First-principles data

Q: What does r²SCAN+rVV10//rev-vdW-DF2 give for the reaction SiH2F2* → SiH2F* + F* on Si-terminated Mo3Si(110) (remark: the same calculation in rev-vdW-DF2 missed its lab check)?
A: The energy barrier for the surface reaction from the adsorbed initial state is 0.73 eV and the energy of the activated complex relative to the reactant in the gas phase is -0.92 eV.

Q: What does rev-vdW-DF2 give for the reaction CH3CH2CH2CH* → CH3CH2CH2C* + H* on Al-terminated θ-CuAl2(001) (remark: this method missed its lab check; the surface itself rearranges)?
A: The energy barrier for the surface reaction from the adsorbed initial state is 1.36 eV.

Task: estimate the rev-vdW-DF2 result for the reaction C2H2* → 2 CH* on Ni/Si-terminated NiSi(010) (axes b < a < c) (remark: this method missed its lab check; the barrier may be too low, as DFT didn't follow the whole path).
Answer: energy barrier for the surface reaction from the adsorbed initial state 1.13 eV and energy of the activated complex relative to the reactant in the gas phase -1.63 eV

Q: What does rev-vdW-DF2 give for CCCC(ads) → CCC(ads) + C(ads) on Ir(211) (remark: this method missed its lab check)?
A: The energy barrier for the surface reaction from the adsorbed initial state is 1.19 eV.